- reaction Rh(cod)(Cp)* → Rh(cyclo[CH2CH2CHCHCH2CHCHCH])(Cp)* + H* on Rh(111) precovered with 3.8 NH per nm², 1.57 nm² cell, cod: 1,5-cyclooctadiene: harmonic transition-state theory on rev-vdW-DF2 (remark: this method missed its lab check on clean surfaces' barriers; may be too fast, as any rise to the separated fragments isn't counted) log10(k$_1$/s⁻¹), forward step, T = 200 °C 7.8, log10(k$_1$/s⁻¹), forward step, T = 300 °C 8.8, log10(k$_1$/s⁻¹), forward step, T = 400 °C 9.5
- layered hexagonal (held flat) GaN with Sc on 4.17% of the cation sites, stress-free, one quasi-random Ga46Sc2N48 cell: HSE06 on r2SCAN+rVV10 geometries (remark: not checked against measurements) valence-band maximum relative to that of the wurtzite phase, aligned at the anions 0.59 eV, CBM relative to wurtzite CBM (aligned at the anions) -0.01 eV
- TiC (#225), (100) cleavage: r²SCAN (remark: this method missed its lab check; leaves out plastic flow and lattice trapping) mode I Griffith fracture toughness 1.32 MPa m^0.5
- surface reaction Mo(C$_2$H$_5$)F$_4$(ads) + H(ads) → MoF$_4$(ads) + C$_2$H$_6$(ads) on Mo(110): harmonic transition-state theory on RPBE//rev-vdW-DF2 log10 of the forward rate constant in s⁻¹ at 200 °C, per site at unit coverages 0.7, log10 of the forward rate constant in s⁻¹ at 300 °C, per site at unit coverages 2.8, log10 of the forward rate constant in s⁻¹ at 400 °C, per site at unit coverages 4.4, log₁₀(k_−1/s⁻¹), reverse step, per site with θ = 1 for each reacting adsorbate, T = 300 °C -2.0
- gas-phase reaction AlH3(NMe3) + H2O → AlH2(OH)(NMe3) + H2: transition-state theory on r2SCAN-D4//PBE0-D3(BJ) (remark: not checked against measurements; the barrier from the reactants' complex may be much higher) log10 of the effective first-order rate constant in s⁻¹ for 100 Pa of coreactant at 200 °C 1.3, log10 of the effective first-order rate constant in s⁻¹ for 100 Pa of coreactant at 300 °C 1.6, log10 of the effective first-order rate constant in s⁻¹ for 100 Pa of coreactant at 400 °C 1.8
- H_i near the a-Al$_2$O$_3$/a-SiO$_2$ interface, on the a-SiO$_2$ side, 5.1 Å from interface 1, bonds: 1 O at charge +1, 1 Si at charge -1, Fermi level at the valence band maximum of a-Al$_2$O$_3$, chemical potential from H$_2$ molecules: HSE06 (remark: one site in one model; its depth differs with its charge; not checked against measurements) formation energy (q = +1) -2.77 eV, formation energy (q = -1) 4.70 eV
- phosphorus–ruthenium neutral-atom pair in isolation, lowest-energy state found, with respect to the isolated atoms: scalar-relativistic Hartree-Fock (remark: not checked against measurements) interaction energy at a separation of 0.5 Å 1227.7 eV, interaction energy at a separation of 0.6 Å 705.3 eV, interaction energy at a separation of 0.7 Å 430.5 eV, interaction energy at a separation of 0.8 Å 270.0 eV, interaction energy at a separation of 0.9 Å 169.1 eV, interaction energy at a separation of 1 Å 105.4 eV
- bare RuAl(110), C atom (in C5H16NSi2; bonded to 3 H and Si; one of 5 alike) of reacted SiMe3(NHSiMe3) (split into C5H16NSi2 (on Ru) and CH3 (on Ru)), coverage 1.00 per nm²: RPBE ΔSCF on r2SCAN+rVV10 geometries (remark: not checked against measurements; other products may be lower) core-level C 1s binding-energy shift (relative to C bonded to 3 H and Si in gaseous SiMe3(NHSiMe3), after adding the adsorbate-free surface's work function) -0.74 eV
- bare amorphous InGaZnO$_4$ substrate, F atom (bonded to Mo, and to Ga of the surface) of intact adsorbed MoF6, at a coverage of 0.86/nm²: r2SCAN on r2SCAN+rVV10 geometries (remark: one small patch, and a learned potential made the glass; partly dissociated, with a bond stretched by over 18%; a bond of the surface opens) Q$_{Bader}$ of F (ground state) -0.71 e, Bader atomic charge q(F) in the core-hole final state, hole charge counted 0.00 e, gain in QTAIM electron population of the adsorbate due to the core hole (exaggerates the charge transfer) 0.21
- Ir(C2H4)2Cp adsorbed on Al/Ir-terminated IrAl(110): r2SCAN+rVV10//rev-vdW-DF2 (remark: the same calculation in rev-vdW-DF2 missed its lab check) formation energy (against Ir(C2H4)2Cp(g)) -0.84 eV, ΔE$_f$ (vs. Ir(s), CH$_4$(g), H$_2$(g)) 11.10 eV
- W in place of one Si atom 2.1 Å below the Sc-terminated ScSi(010) surface, axes c < a < b, W relaxes off the site: BEEF-vdW on rescaled rev-vdW-DF2 geometries (remark: the same calculation in rev-vdW-DF2 missed its lab check on pure metals; a host atom moved far off its site; reference state: run without spin, though it may be magnetic) segregation energy relative to the equivalent site 5.4 Å below the surface (negative if this site is favored) -0.52 eV
- gas-phase dissociative electron attachment e⁻ + Ga(iPr) → Ga + iPr⁻: CCSD(T)//ωB97X-D3(BJ) (remark: not checked against measurements) thermochemical threshold at 0 K 2.50 eV
- the aqueous conversion of [In(C6H12NO4)(H2O)3]²⁺ (capped octahedral, singlet, ligand bound by 2 alcohol OH, 1 amine N and 1 carboxyl O, protonated at coordinated alcohol O ×2) to [In(C6H12NO4)(H2O)2]²⁺ (octahedral, singlet, ligand bound by 2 alcohol OH, 1 amine N and 1 carboxyl O, protonated at coordinated alcohol O ×2), balanced by liquid water; ligand, in any protonation state: bicinate: r2SCAN-D4/SMD//B3LYP-D4 with no outer waters (remark: not checked against measurements) standard Gibbs energy difference (products − reactants) at 25 °C 18.1 kJ/mol
- Pca2₁ ZrO$_2$ with 6.25% Sb on cation sites, compensated by vacancies on 1.56% of O sites, zero stress, single Zr$_{30}$Sb$_2$O$_{63}$ SQS, single domain, axis 1 ∥ long axis, axis 3 ∥ P (fluorite reference): r²SCAN (remark: not checked against measurements) piezoelectric coefficient d$_{33}$ -1.4 pm/V, piezoelectric coefficient d$_{31}$ -4.0 pm/V, piezoelectric coefficient d$_{32}$ -2.8 pm/V, piezoelectric coefficient d$_{15}$ -4.3 pm/V, piezoelectric coefficient d$_{24}$ 8.6 pm/V, d$_{33,f}$ with in-plane substrate clamping, along c -3.42 pm/V
- first intermediate in the aqueous cleavage of the Si-N bond of Si(OSiH3)(NH2)2-NHSiH3 (a cluster model of silicon oxynitride) by HF with H3O⁺, 3 further explicit waters, etchant at 1 mol/L, its parts already together, associative path; at this point: adduct: B3LYP-D4/C-PCM Si(central)–N(leaving) bond length 1.724 Å, new Si–F bond length 1.738 Å, angle between the newly formed bond and the leaving-group bond 90 °
- substitutional Nb–Se vacancy complex, with Nb at the W site, in freestanding monolayer 2H-WSe$_2$: rev-vdW-DF2 (remark: a carrier spreads over the cell; such values missed their lab check) acceptor ionization energy (-/0) 0.42 eV, (-/0) acceptor level below the conduction band 1.18 eV, vacuum-aligned ε(0/-1) -4.90 eV
- electron-attachment-induced fragmentation of vapor-phase CH$_2$I$_2$ into CH$_2$I⁻ and neutral I: ωB97M-V//ωB97X-D3(BJ) (remark: not checked against measurements) thermochemical threshold at 0 K 0.97 eV
- Cu2O(100) with 5.6 bridging OH per nm² (a model of copper's native oxide), reaction O-[C4H12NSi]* + HfCl4 → O-HfCl3* + [C4H12NSi]Cl at a full inhibitor layer of bis(dimethylamino)dimethylsilane (bound by SiMe2(NMe2)2 + H* → SiC4H12N* + C2H7N; 1.4 per nm²), 1.43 nm² cell, gas at 10 Pa: transition-state theory on r2SCAN+rVV10 (remark: not checked against measurements; with estimated vibrations) log10(A / s⁻¹) for the reaction from the adsorbed state at 250 °C 13.1, decadic logarithm of the rate coefficient in s⁻¹ for reaction out of the adsorbed state at 250 °C -7.7
- TiO$_2$ in the rutile structure with Al on 1 of the Ti sites and F on 1 of the O sites in 8 formula units, lowest-energy arrangement considered, 0% biaxial epitaxial strain, (001) film, space group Cm, No. 8: r2SCAN+rVV10 (remark: not checked against measurements) relative contribution of O orbitals to the VB edge 0.96, Ti weight at the conduction band minimum (CBM) 0.93, O weight at the conduction band minimum (CBM) 0.06
- reaction Zr(CH2)* → Zr* + CH2* on Si-terminated ZrSi2(021) (axes c < a < b): r2SCAN+rVV10//rev-vdW-DF2 (remark: the same calculation in rev-vdW-DF2 missed its lab check) reaction barrier measured from the adsorbed reactant 0.94 eV
- β-Si$_3$N$_4$(0001) with 6.0 surface NH$_2$ and 6.0 surface NH species per square nanometre, reaction N-WCl4* + NH3 → N-WCl3(NH2)* + HCl (co-reactant's ligand exchange; following N-H* + WCl5 → N-WCl4* + HCl; the grafted W is bonded to one N of the surface; one surface proton has also moved), 1.50 nm² supercell: r2SCAN+rVV10 d_W-N (new bond, final state) 1.98 Å
- single Cl atom adsorbed on Ir(111): transition-state theory on r2SCAN+rVV10 (remark: this method missed its lab check on barriers; only a scale, as the barrier is under 3 kT) rate constant k$_{hop}$(400 °C) per path, easiest direction 2.7e+11 s⁻¹
- amorphous ternary oxide containing indium and gallium in a mole ratio of 1 to 5, In atom (neighbours O at 2.10, 2.11, 2.17, 2.22, 2.24 and 2.39 Å; nearest metal Ga at 2.88 Å; 4.55 Å from the defect) at an O vacancy (charge +1; the missing O was bonded to 1 In and 2 Ga; nearest metals Ga at 2.1 Å, In at 2.1 Å, Ga at 2.6 Å, Ga at 2.9 Å and Ga at 3.4 Å): HSE06 on r2SCAN geometries (remark: not checked against measurements; a learned potential made the glass; it may ionize in a larger cell; this method's Ga and In couplings were 30 to 70% too small in two measured radicals; the isotropic part lacks core polarization; this form is never the stable one in HSE06) ¹¹⁵In hyperfine tensor average (A$_{xx}$ + A$_{yy}$ + A$_{zz}$)/3 172 MHz, smallest-magnitude eigenvalue of the In-115 hyperfine matrix 172 MHz, intermediate-magnitude principal value of the ¹¹⁵In hyperfine tensor 172 MHz, principal value of A(¹¹⁵In) with the largest magnitude 174 MHz
- diamond cubic Si, $\mathrm{Ir_{Si}}$ defect, q = +1, no scattering by free electrons or holes: HSE06 (partly with r2SCAN force constants) + T-matrix and Boltzmann transport (remark: the same calculation in r2SCAN missed its lab check on dopants that give free carriers; rough, as it's largely extrapolated to long waves; from a small supercell, whose images affect the defect strongly) k$_L$ (300 K, defect conc. 1e21 cm⁻³) 17.1 W/(m K)